First-principles data

YWN3 (C2/c), at 7.5 GPa | HSE06 | theoretical bandgap 3.45 eV
ordered CuIn<sub>0.5</sub>Al<sub>0.5</sub>O<sub>2</sub> (P2/m, monoclinic) | HSE06 | theoretical bandgap 2.10 eV
MgSnF<sub>6</sub> (P312, trigonal) | r²SCAN | theoretical bandgap 6.03 eV
YRu<sub>3</sub>AlSb (P-6m2, hexagonal) | PBEsol | theoretical bandgap 0.00 eV
BaGa<sub>4</sub>O<sub>7</sub> (Pmn2<sub>1</sub>, orthorhombic), +1% biaxial strain parallel to (001), zero out-of-plane strain | DD-r²SCANH | theoretical bandgap 6.12 eV
Pd<sub>2</sub>Zn<sub>3</sub> (P-3m1, trigonal), biaxial ε<sub>∥</sub> = +3%, (0001) plane | HSE06 | theoretical bandgap 0.00 eV
LiCu<sub>2</sub>F<sub>4</sub> (Fd-3m, cubic) | r²SCAN | theoretical bandgap 0.00 eV
Na<sub>2</sub>Ba<sub>2</sub>UO<sub>2</sub>S<sub>4</sub> (P-1, triclinic), biaxial ε<sub>∥</sub> = +1.5%, (001) plane | DD-r²SCANH | theoretical bandgap 3.18 eV
HfTaGe (P4/nmm, tetragonal), pressure: 7.5 GPa | LDA | theoretical bandgap 0.00 eV
Au<sub>2</sub>CuAgIn<sub>4</sub>Te<sub>8</sub> (Amm2, orthorhombic), biaxial ε<sub>∥</sub> = +1%, (001) plane | LDA | theoretical bandgap 0.00 eV
KMn<sub>2</sub>F<sub>7</sub> (Cmmm, orthorhombic) | TM | theoretical bandgap 0.00 eV
Ni<sub>2</sub>Ag<sub>2</sub>In<sub>5</sub>Bi (P3m1, trigonal), biaxial ε<sub>∥</sub> = -3%, (0001) plane | r²SCAN | theoretical bandgap 0.00 eV